[harmonic transition-state theory on optB88-vdW//rev-vdW-DF2] Langmuir–Hinshelwood step WF6* + Si(CH3)3* → WF5* + SiF(CH3)3* on W(110) (remark: the same calculation in rev-vdW-DF2 missed its lab check on barriers; an adsorbed state has a lower form, perhaps behind a barrier; the path may rise further; a lower path, on which other bonds change too, may exist; only an estimate, as no saddle converged; further bonds break past the saddle): log₁₀(k_1/s⁻¹), forward step, per site with θ = 1 for each adsorbed reactant, T = 200 °C = 6.9, log₁₀(k_1/s⁻¹), forward step, per site with θ = 1 for each adsorbed reactant, T = 300 °C = 8.0, log₁₀(k_1/s⁻¹), forward step, per site with θ = 1 for each adsorbed reactant, T = 400 °C = 8.7
[harmonic transition-state theory on RPBE//rev-vdW-DF2] chlorine-assisted abstraction H2O2* + Cl* → OOH* + HCl* on Ir(111) precovered with 7.8 Cl per nm², periodic surface cell of 1.03 square nanometres (remark: the layer rearranges into a higher form than its reference, and a lower one may exist; the barrier may be too high, as the path starts above the reactants' lowest state; the saddle has no imaginary mode on a rigid slab; the search may have missed a lower arrangement of the layer; the saddle is mainly another motion than the bond's breaking; may be too fast, as any rise to the separated fragments isn't counted; a reactant or product has no intact minimum): log₁₀(k_1/s⁻¹), forward step, per site with θ = 1 for each adsorbed reactant, T = 200 °C = 0.4, log₁₀(k_1/s⁻¹), forward step, per site with θ = 1 for each adsorbed reactant, T = 300 °C = 2.5, log₁₀(k_1/s⁻¹), forward step, per site with θ = 1 for each adsorbed reactant, T = 400 °C = 4.0
[harmonic transition-state theory on rev-vdW-DF2] the reaction Rh(C2H4)2* → Rh(C2H4)* + C2H4* on Al/Rh-terminated RhAl(110) precovered with 4.0 Al(CH3) per nm², 1.01 nm² cell (remark: this method missed its lab check on clean surfaces' barriers; an adsorbed state may be short-lived): log10 of the rate constant of the forward reaction in s⁻¹ at 200 °C = 7.4, log10 of the rate constant of the forward reaction in s⁻¹ at 300 °C = 8.7, log10 of the rate constant of the forward reaction in s⁻¹ at 400 °C = 9.6
[harmonic transition-state theory on r²SCAN+rVV10//rev-vdW-DF2] reaction Ru(acac)2(CO)* → Ru(acac)2* + CO* on Al/Ru-terminated RuAl(110), acac: acetylacetonate (remark: the same calculation in rev-vdW-DF2 missed its lab check on barriers; the barrier may be too low, as DFT didn't follow the whole path; the slab's lower magnetic state isn't used): log10 of the rate constant of the forward reaction in s⁻¹ at 200 °C = 4.3, log10 of the rate constant of the forward reaction in s⁻¹ at 300 °C = 5.9, log10 of the rate constant of the forward reaction in s⁻¹ at 400 °C = 7.0, log10 of the reverse rate coefficient in s⁻¹ per surface site at 300 °C, for unit coverages of the reacting species = 2.9